{"formula": "SnHgNa2S2Te2", "sg": "No. 42", "case": "+1.5% axial strain in the [001] direction", "xc": "hybrid DFT (HSE06)", "longest Na–neighbour distance in the first coordination sphere [angstrom]": 2.745}